| formula | system | theory | remark | result |
|---|---|---|---|---|
| Ge–Ge bond cleavage in the SiGe cluster model Ge(SiH3)2(OH)-GeH3 by OH⁻ in aqueous solution | 3 additional explicit water molecules, 1 M etchant, associative mechanism | ωB97M-V/C-PCM//B3LYP-D4 | this method missed its lab check | Gibbs energy change ΔG for forming the prereaction complex from the separated reactants at 25 °C 10.8 kJ/mol; Gibbs free energy of the first transition state (Ge-O bond formation and H transfer) relative to the separated reactants at 25 °C 28.4 kJ/mol; Gibbs free energy of the first intermediate (adduct) relative to the separated reactants at 25 °C 29.3 kJ/mol; relative Gibbs energy of TS2 (Ge-Ge cleavage, 25 °C, separated reactants = 0) 82.3 kJ/mol; ΔG(separated reactants → Int2) at 25 °C, with the bond cleaved and a new substituent on the central atom 45.8 kJ/mol; Gibbs energy ΔG of transition state 3 (hydrogen transfer step) with respect to infinitely separated reactants at 25 °C 72.9 kJ/mol |
| Si–O bond cleavage in SiF3-OGe(OH)3 (a cluster model of SiGe oxide) by HF in aqueous solution | 3 additional explicit water molecules, 1 M etchant, associative mechanism | r2SCAN-D4/SMD//B3LYP-D4 | this method missed its lab check | Gibbs energy change ΔG for forming the prereaction complex from the separated reactants at 25 °C 9.5 kJ/mol; first transition-state free energy referenced to the reactants at infinite separation (silicon–fluorine bond formation, 25 °C) 22.5 kJ/mol; Gibbs free energy of the first intermediate (adduct) relative to the separated reactants at 25 °C -14.0 kJ/mol; G_rel of the second TS (H transfer and Si–O bond formation, 25 °C, zero at the isolated reactants) 6.1 kJ/mol; Gibbs free energy change from the separated reactants to the second intermediate, an adduct, at 25 °C -8.1 kJ/mol; Gibbs energy ΔG of transition state 3 (hydrogen transfer step) with respect to infinitely separated reactants at 25 °C -8.4 kJ/mol |
| cleavage of the Si–Si bond in the Si cluster model SiH2(OH)-SiH(SiH3)2 by HF in water | 3 additional explicit water molecules, 1 M etchant, associative mechanism | DLPNO-CCSD(T)/CBS//B3LYP-D4 plus ωB97M-V/SMD solvation | this method missed its lab check | Gibbs energy change ΔG for forming the prereaction complex from the separated reactants at 25 °C 24.1 kJ/mol; Gibbs free energy of the first transition state (Si-F bond formation and H transfer) relative to the separated reactants at 25 °C 67.2 kJ/mol; Gibbs free energy of the first intermediate (adduct) relative to the separated reactants at 25 °C 58.9 kJ/mol; relative Gibbs energy of TS2 (Si-Si cleavage, 25 °C, separated reactants = 0) 75.0 kJ/mol; ΔG(separated reactants → Int2) at 25 °C, with the bond cleaved and a new substituent on the central atom 59.7 kJ/mol; TS3 Gibbs energy vs. free reactants (3 H transfers, 25 °C) 72.2 kJ/mol |
| aqueous cleavage of the Si-C bond of Si(CH2SiH3)(OH)2-CH2SiH3 (a cluster model of SiC or SiCO) by water (helped by H2PO4⁻) | with 3 extra water molecules treated explicitly, 1 mol L⁻¹ etchant, via a dissociative pathway | PBE0-D3(BJ)/SMD//B3LYP-D4 | this method missed its lab check | Gibbs energy change ΔG for forming the prereaction complex from the separated reactants at 25 °C 5.3 kJ/mol; Gibbs energy of the first transition state relative to the separated reactants (Si-C breaks and 2 H transfers, 25 °C) 141.1 kJ/mol; G_INT − ΣG(isolated reactants) at 25 °C for the bond-broken intermediate with the vacated site unoccupied 103.0 kJ/mol; G_rel of the product complex (25 °C, reference: infinitely separated reactants) -73.1 kJ/mol |
| Si–N bond-breaking reaction between H3PO4 and Si(NH2)(OH)2-NH2 (silicon nitride in the cluster approximation) under aqueous conditions | 3 additional explicit water molecules, 1 M etchant, associative mechanism | ωB97M-V/SMD//B3LYP-D4 | this method missed its lab check | Gibbs energy change ΔG for forming the prereaction complex from the separated reactants at 25 °C -15.8 kJ/mol; first transition-state free energy referenced to the reactants at infinite separation (silicon–oxygen bond formation, 25 °C) 4.5 kJ/mol; Gibbs free energy of the first intermediate (adduct) relative to the separated reactants at 25 °C -31.8 kJ/mol; Gibbs free energy of TS2 (2 H transfers) relative to the separated reactants at 25 °C -10.4 kJ/mol; Gibbs free energy change from the separated reactants to the second intermediate, an adduct, at 25 °C -65.6 kJ/mol; ΔG‡ for Si-N bond cleavage via TS3 measured from the separated reactants at 25 °C -31.1 kJ/mol |
| the aqueous cleavage of the Si-H bond of Si(OH)F2-H by HF2⁻ | 3 further explicit waters, etchant at 1 mol/L, associative path | LC-ωPBE-D3(BJ)/SMD//B3LYP-D4 | this method missed its lab check | Gibbs energy change ΔG for forming the prereaction complex from the separated reactants at 25 °C 17.1 kJ/mol; Gibbs free energy of the first intermediate (adduct) relative to the separated reactants at 25 °C -3.9 kJ/mol; G_rel of the second TS (H transfer and Si–F bond formation, 25 °C, zero at the isolated reactants) 36.0 kJ/mol; Gibbs free energy change from the separated reactants to the second intermediate, an adduct, at 25 °C 32.8 kJ/mol; Gibbs energy of the third transition state relative to the separated reactants (Si-H breaks and H transfer, 25 °C) 46.5 kJ/mol; G_rel of the product complex (25 °C, reference: infinitely separated reactants) -100.0 kJ/mol |
| aqueous Si-O scission with HF as the etching species (Si(OH)3-OSi(OH)F2 cluster for SiO2) | 3 additional explicit water molecules, 1 M etchant, associative mechanism | r2SCAN-D4/SMD//B3LYP-D4 | this method missed its lab check | Gibbs energy change ΔG for forming the prereaction complex from the separated reactants at 25 °C -1.2 kJ/mol; ΔG(separated reactants → TS1) for Si-F formation with 2 H transfers at 25 °C 28.3 kJ/mol; Gibbs free energy change for forming the intermediate adduct from the separated reactants at 25 °C 15.1 kJ/mol; G(TS2) − G(separated reactants) for Si–O bond breaking with H transfer at 25 °C 28.3 kJ/mol; G_rel of the product complex (25 °C, reference: infinitely separated reactants) -7.3 kJ/mol |
| the aqueous cleavage of the Si-N bond of Si(NH2)3-NH2 (a cluster model of silicon nitride) by F⁻ | 3 further explicit waters, etchant at 1 mol/L, associative path | r2SCAN-D4/SMD//B3LYP-D4 | this method missed its lab check | Gibbs energy change ΔG for forming the prereaction complex from the separated reactants at 25 °C 18.8 kJ/mol; first transition-state free energy referenced to the reactants at infinite separation (silicon–fluorine bond formation, 25 °C) 67.3 kJ/mol; Gibbs free energy of the first intermediate (adduct) relative to the separated reactants at 25 °C 44.4 kJ/mol; relative free energy of the second transition structure (H transfer) at 25 °C, with the sum of the isolated reactants set to zero 39.4 kJ/mol; Gibbs free energy change from the separated reactants to the second intermediate, an adduct, at 25 °C 28.1 kJ/mol; ΔG‡ for Si-N bond cleavage via TS3 measured from the separated reactants at 25 °C 54.1 kJ/mol |